compound & space group & functional & perceptual lightness L* & CIELAB a* & CIELAB yellow-blue coordinate b* & chroma (C*ab) \\
\hline
SrAg10Zn2 & Fmmm & r2SCAN meta-GGA & 93 & 0.00 & 3 & 3 \\
La7Ni16 & I-42m & r2SCAN meta-GGA & 78 & 1 & 0.00 & 1 \\
Sr2Pt4Al3Si & P-4m2 & r2SCAN meta-GGA & 82 & -2 & 5 & 5 \\
LaIrC2 & Cc & r2SCAN meta-GGA & 72 & 5 & 3 & 6 \\
Mg3Ga4Al4 & Immm & r2SCAN meta-GGA & 88 & -3 & -4 & 5 \\
NbS & I4_1md & r2SCAN meta-GGA & 76 & -7 & 0.00 & 7 \\
Sr5Ga9 & R-3m & r2SCAN meta-GGA & 81 & 0.00 & 0.00 & 0.00 \\
Ir2Pt & I4/mmm & r2SCAN meta-GGA & 89 & 1 & 0.00 & 1 \\
VWPd6 & P-6m2 & r2SCAN meta-GGA & 83 & 0.00 & -2 & 2 \\
ZrTaC2 & P4/mmm & r2SCAN meta-GGA & 59 & 2 & -9 & 10 \\
ScSn3 & Cmcm & r2SCAN meta-GGA & 85 & 2 & 3 & 4 \\
CaY6Se8 & Fm-3m & r2SCAN+rVV10 & 33 & 24 & -11 & 27 \\